formula, case, functional, remark, result
oxidation of the Ge-Ge bond in the GeH(GeH3)(OH)-GeH3 cluster (a model for germanium) by H2O2 in the presence of HF in aqueous medium, "3 further explicit waters, etchant at 1 mol/L, its parts already together, multistep oxidation", r2SCAN-D4/SMD//B3LYP-D4, this method missed its lab check; the change with temperature is unreliable; ωB97M-V's barriers for Ge and SiGe are far above those from measured etch rates, "log10 of the Eyring rate per bond in s⁻¹ (80 °C, 1 mol/L of preassociated etchant) -2.2"
"aqueous cleavage of the Si-O bond of Si-OH at a corner of the cube Si8O12, whose other corners bear H (a cluster model of SiO2) by HF2⁻", "3 further explicit waters, etchant at 1 mol/L, associative path", r2SCAN-D4/SMD//B3LYP-D4, this method missed its lab check; the change with temperature is unreliable, "log10 of the Eyring rate per bond in s⁻¹ (80 °C, 1 mol/L of etchant) 3.6"
"breaking of the boron–oxygen bond of BF2–OSi(OH)3, a molecular model of borosilicate glass, by HF together with the H3O⁺ ion in water", "3 further explicit waters, etchant at 1 mol/L, its parts already together, associative path", ωB97M-V/SMD//B3LYP-D4, "this method missed its lab check; rough, as its top isn't a saddle", "log10 of the Eyring rate per bond in s⁻¹ (25 °C, 1 mol/L of preassociated etchant) 1.4"
the aqueous cleavage of the Si-O bond of Si(OH)2F-OSiH3 (a cluster model of SiO2) by HF2⁻, "6 further explicit waters, etchant at 1 mol/L, associative path", ωB97M-V/C-PCM//B3LYP-D4, this method missed its lab check; the change with temperature is unreliable, "log10 of the Eyring rate per bond in s⁻¹ (80 °C, 1 mol/L of etchant) 4.8"
Si-Br cleavage reaction between the OH⁻ anion and halogen-etched silicon in aqueous media (cluster model: Si(SiH3)3-Br), "no further explicit waters, etchant at 1 mol/L, direct path with no adduct", PBE0-D3(BJ)/SMD//B3LYP-D4, "this method missed its lab check; the change with temperature is unreliable; rough, as its top isn't a saddle; with so few waters the barrier may be far off", "log10 of the Eyring rate per bond in s⁻¹ (80 °C, 1 mol/L of etchant) 8.9"
the aqueous cleavage of the Al-N bond of AlF2(H2O)-NHAl(OH)2(H2O) (a cluster model of AlN) by F⁻, "3 further explicit waters, etchant at 1 mol/L, a path on which the metal first binds the new group", LC-ωPBE-D3(BJ)/SMD//B3LYP-D4, "this method missed its lab check; the change with temperature is unreliable; the metal has fewer neighbors than in many solids, so may react far more easily than its film; the metal may hold too few waters; ωB97M-V's barriers on metals are below measured ones; forms with a further bridge, which can be much lower, were left out", "log10 of the Eyring rate per bond in s⁻¹ (80 °C, 1 mol/L of etchant) 5.3"
Ge–Si bond oxidation by peracetic acid in water (GeH2F–SiH3 cluster model of SiGe), "3 further explicit waters, etchant at 1 mol/L, multistep oxidation", ωB97M-V/C-PCM//B3LYP-D4, this method missed its lab check; the change with temperature is unreliable; ωB97M-V's barriers for Ge and SiGe are far above those from measured etch rates, "log10 of the Eyring rate per bond in s⁻¹ (80 °C, 1 mol/L of etchant) -2.7"
the aqueous cleavage of the Si-Ge bond of Si(GeH3)(OH)2-GeH3 (a cluster model of SiGe) by water, "no further explicit waters, etchant at 1 mol/L, direct path with no adduct", PBE0-D3(BJ)/SMD//B3LYP-D4, this method missed its lab check; the change with temperature is unreliable; ωB97M-V's barriers for Ge and SiGe are far above those from measured etch rates, "log10 of the Eyring rate per bond in s⁻¹ (80 °C, in pure water) -6.9; log10 of the Eyring rate per bond in s⁻¹ (160 °C, in pure water) -4.0"